Simulation summary

According to SOGGA, the (110) surface of Ti3Co2Cu (P4/mmm) (6.3 Å film) has a vacuum work function of 4.00 eV.
At the HSE03 level, the (10$\bar{1}$0) facet of Y$_3$NiGa$_3$Sn$_2$ intermetallic (P$\bar{6}$2m, No. 189) (film thickness 12.4 Å) shows a vacuum work function of 3.44 eV.
At the v2-sregTM level, the (110) facet of FePtCu$_2$ intermetallic (P4mm, No. 99) (film thickness 9.5 Å) shows a vacuum work function of 4.90 eV.
According to rev-vdW-DF2, the (001) facet of BaCa$_2$Sn intermetallic (Cmcm, No. 63) (film thickness 18.0 Å) has a vacuum work function of 2.61 eV.
According to MS-PBEl, the (100) surface of SnTe3 (P4/nmm) (8.8 Å film) has a vacuum work function of 4.37 eV.
According to vdW-DF2, the (110) surface of Ru2NiGeSi2 (P4/mmm) (6.3 Å film) has a vacuum work function of 4.79 eV.
According to r2SCAN+D3(BJ)-ATM, the (110) facet of Mg$_4$GaSn$_5$ intermetallic (P4/mmm, No. 123) (film thickness 4.7 Å) has a vacuum work function of 4.20 eV.
At the HSE06 level, a (100)-oriented film of Sc$_2$ZrIn intermetallic (~13 Å thick ({110} of the parent tetragonal lattice), outermost Sc replaced by Ti) shows a vacuum work function of 3.67 eV.
According to r²SCAN, the (010) surface of Fe3B (Pnma) (9.8 Å film) (remark: doubtful) has a vacuum work function of 3.61 eV.
At the HISS level, the (110) facet of Sc$_2$ZrPd intermetallic (P4/mmm, No. 123) (film thickness 7.0 Å) shows a vacuum work function of 3.37 eV.
According to PBEsol+D3, the neutral selenium vacancy (V$_{\mathrm{Se}}$) in a sheet of In$_2$S$_2$Se (35-site supercell) has a vacuum work function of 5.27 eV.
According to GGA-PBEsol, a (10$\bar{1}$0)-oriented film of magnesium yttrium nitride (MgY$_3$N) (~8 Å thick ({211} of the parent cubic lattice), outermost Y replaced by Sc) has a vacuum work function of 3.10 eV.
At the r²SCAN level, the (10$\bar{1}$0) facet of Zr$_6$GaBi$_2$ intermetallic (P$\bar{6}$2m, No. 189) (film thickness 13.3 Å) shows a vacuum work function of 3.58 eV.
At the r2SCAN+D3(BJ) level, the (110) surface of LaAuSn (F-43m) (12.2 Å film) shows a vacuum work function of 3.44 eV.
At the mBEEF level, the (001) surface of MgHf2S4 (C2/m) (5.5 Å film) (remark: doubtful) shows a vacuum work function of 5.51 eV.
At the r²SCAN level, the (100) surface of TaWAu (P4/nmm) (8.2 Å film) shows a vacuum work function of 4.24 eV.
At the BEEF-vdW level, the (100) facet of CaRh$_2$Al$_2$ intermetallic (P4/mbm, No. 127) (film thickness 7.4 Å) shows a vacuum work function of 4.55 eV.
At the r²SCAN level, the (001) facet of titanium zinc oxide (Ti$_2$ZnO) (Cmcm, No. 63) (film thickness 10.3 Å) shows a vacuum work function of 3.65 eV.
At the HSE06 level, a (11$\bar{2}$0)-oriented film of scandium copper phosphide (ScCu$_4$P$_2$) (around 8 Å in thickness, indices relative to the ordered structure's axes, outermost Cu exchanged for Co) (remark: doubtful) shows a vacuum work function of 4.03 eV.
At the vdW-DF-C09 level, the (010) facet of V$_3$Cu intermetallic (Cmmm, No. 65) (film thickness 7.8 Å) shows a vacuum work function of 4.25 eV.
According to vdW-DF2, the (001) surface of PdAuBi4 (P21/c) (10.2 Å film) has a vacuum work function of 4.30 eV.
According to vdW-DF2, the NbTa$_2$AsP$_2$(010) surface (Amm2, No. 38) (film thickness 10.0 Å) has a vacuum work function of 4.65 eV.
According to GGA-PBEsol, the (10$\bar{1}$0) facet of Ti$_3$Ir$_2$NiGa$_3$ intermetallic (P$\bar{6}$2m, No. 189) (film thickness 18.4 Å) has a vacuum work function of 4.43 eV.
According to HSE06, the (001) facet of Mg$_2$GaAl$_2$ intermetallic (P2/m, No. 10) (film thickness 6.9 Å) (remark: doubtful) has a vacuum work function of 4.16 eV.